DFT results

We ran r2SCAN on the Ge_Zr–Zr_Ge double antisite in Zr₂Ge (P6̄2m) (charge: 0) and found that its energy to exchange two nearby atoms is 3.89 eV. When the (010) surface of Ba4Ru3O10 (Cmce) (ending in O over Ba and RuO, from the bulk band edges) is calculated with HSE06, the electron affinity is 1.65 eV. When a pair made of a substitutional hafnium impurity at the zirconium site and a substitutional silicon impurity at the zirconium site in m-zirconia is calculated with HSE06 (remark: some electrons of Hf_Zr–Si_Zr(-2) may be the host's own), the net spin moment (charge -2) is 0 μB. We ran r2SCAN+rVV10 with HSE06 band edges on a substitutional yttrium impurity at the cadmium site in CdInSbTe (R3m) and found that its transition level above valence band (+1/0) is 0.81 eV and its transition level below conduction band (+1/0) is 0.00 eV. When lithium indium diselenide (Pna2₁) is calculated with r2SCAN+rVV10 with HSE06 band edges, the p type limit above valence band is 0.57 eV and the n type limit below conduction band is -0.04 eV. When a dilute As dopant in trinickel silicide (Pm3̄m) is calculated with r2SCAN (remark: it replaces Si; with a chemical potential of -1.75 eV for the replaced atom), the heat of solution from its element is -0.55 eV. We ran HSE06 on Sb vacancy in CuPdSbS3 (P212121) (remark: further charges may be stable) and found that its transition level above valence band (+1/-1) is 0.40 eV, its transition level below conduction band (+1/-1) is 0.95 eV, its transition level above valence band (-1/-3) is 1.02 eV and its transition level below conduction band (-1/-3) is 0.33 eV. When PdGa₅ (001) (I4/mcm) (outermost layer half a layer of Ga, subsurface 2 Ga) is calculated with r2SCAN, the work function is 4.62 eV. When Sr₂PuBr₆ (C2/m) is calculated with r2SCAN+rVV10, the layer ionisation energy is 3.19 eV, the layer electron affinity is 2.76 eV, the layer net moment is 6 μB per formula unit, the layer thickness between outermost nuclei is 3.19 Å, the layer spacing in the crystal is 6.16 Å and the shortest contact between layers is 3.95 Å. We ran r2SCAN on BaGe(AsO₄)₂ (100) (C2/m) (outermost layer O, subsurface O and As) and found that its filled surface states above valence top is 1.13 eV and its tensile surface stress averaged over directions is 0.9 N/m. When Ba₄WN₄Cl₂ (100) (P2₁/m) (outermost layer half a layer of Ba, subsurface N) is calculated with r2SCAN+rVV10, the outer atoms move out from slab middle (Ba) is -0.18 Å. We ran r2SCAN+U on Sr2La2Cr3MoO12 (C2/m) and found that its nearest neighbours (Mo–O) is 1.90 Å, its nearest neighbours (Cr–O) is 1.94 Å, its nearest neighbours (La–O) is 2.41 Å and its nearest neighbours (Sr–O) is 2.56 Å. When the (10-110) surface of InSb2Te4 (R-3m) (ending in Te over Sb) is calculated with r2SCAN+rVV10, the work function is 4.36 eV. We ran r2SCAN on the (01-12) surface of Zr3NbC4 (R-3m) (ending in half a plane of Zr over 2 C) and found that its tensile surface stress averaged over directions is 0.3 N/m. We ran HSE06 on a hydrogen interstitial defect in Na₃SmBr₆ (R3̄) (remark: 4f levels left out) and found that its transition level above valence band (+1/-1) is 3.30 eV and its transition level below conduction band (+1/-1) is 2.29 eV. When AgBiF₄ (101) (P4/mmm) (outermost layer F, subsurface F and AgBi) is calculated with r2SCAN, the outer atoms move out from slab middle (F) is -0.23 Å. We ran r2SCAN+rVV10 with HSE06 band edges on indium on the silver site in AgInSeS (Cc) (remark: further charges may be stable) and found that its transition level above valence band (+2/+1) is 1.16 eV, its transition level below conduction band (+2/+1) is 0.06 eV, its transition level above valence band (+1/0) is 1.21 eV and its transition level below conduction band (+1/0) is 0.01 eV. We ran HSE06 on vanadium disulfide (P6₃/mmc) (layer: kind 1 of 2) and found that its calculated layer band gap is 0.58 eV. We ran r2SCAN on YSc₆Zr (0001) (P6̄m2) (outermost layer Sc₃Zr, subsurface YSc₃) and found that its work function is 3.76 eV. We ran r2SCAN on SrTa₂V₂O₁₁ (001) (Cm) (outermost layer half a layer of SrO₂, subsurface V and 2 O and, on the other side, outermost layer half a layer of SrO₂, subsurface V) and found that its mean surface energy is 0.56 J/m² and its mean tensile surface stress averaged over directions is 0.2 N/m. We ran r2SCAN with HSE06 band edges on a substitutional magnesium impurity at the gallium site in defect chalcopyrite zinc gallium selenide (site 2c at 0 0.5 0.25) (remark: further charges may be stable) and found that its transition level above valence band (0/-1) is 0.51 eV and its transition level below conduction band (0/-1) is 2.00 eV. When a substitutional fluorine impurity at the oxygen site in calcium-ferrite-type CaCo₂O₄ (site 4c at 0.3 0.25 0.85) is calculated with r2SCAN with HSE06 band edges (remark: further charges may be stable), the unpaired electrons (charge +1) is 0.00 and the unpaired electrons (charge 0) is 3. When cobalt disilicide (201) (Cmce) (outermost layer Si, subsurface Co₂Si₂) is calculated with r2SCAN, the work function is 5.02 eV. In experiments on CoSi2 (Fm-3m), the work function is 4.62 eV (polycrystal). We ran r2SCAN+rVV10 on Ba₃Sr₃As₂P₄ (112̄0) (P6̄2m) (outermost layer 2 Ba, subsurface Ba and, on the other side, outermost layer Sr, subsurface 2 Sr) (remark: The ionisation energy lies outside the usual range, so it may be wrong) and found that its mean surface energy is 0.76 J/m², its filled surface states above valence top is 0.16 eV and its mean tensile surface stress averaged over directions is 0.5 N/m. When InSbS₄ (011) (P2/m) (outermost layer half a layer of Sb, subsurface 2 S) is calculated with r2SCAN+rVV10, the work function is 5.30 eV. When a substitutional lithium impurity at the magnesium site in Mg₃ZnTe₄ (P4̄3m) is calculated with r2SCAN+rVV10 with HSE06 band edges (remark: further charges may be stable), the emission width at 300 K (electron capture at charge 0) is 0.35 eV. When the (001) surface of As2SO6 (P21212) (ending in 2 O over As2S, from the bulk band edges) is calculated with HSE06, the ionization potential is 7.86 eV. We ran r2SCAN on a neutral Ca vacancy in CaGa2O4 (Pna21) (site 4a at 0.18 0.49 0.05, Ca-rich) and found that its change of net moment is 0.0 μB. We ran r2SCAN+U on sodium manganese pyrophosphate (011̄) (P1̄) (outermost layer NaO, subsurface O, from the bulk band edges) and found that its ionization potential is 5.89 eV. When a pair made of a substitutional hafnium impurity at the silicon site and an oxygen interstitial defect in β-silicon nitride is calculated with r2SCAN, the binding energy (positive if they attract) (Hf_Si(0) + O_i(0) → Hf_Si–O_i(0)) is 1.01 eV. When Li₂TaO₃ (105) (Immm) (outermost layer Li, subsurface O) is calculated with r2SCAN, the outer atoms move out from slab middle (Li) is -0.29 Å. When alpha-calcium (110) (outermost layer half a layer of Ca, subsurface Ca) is calculated with r2SCAN, the tensile surface stress averaged over directions is 0.3 N/m.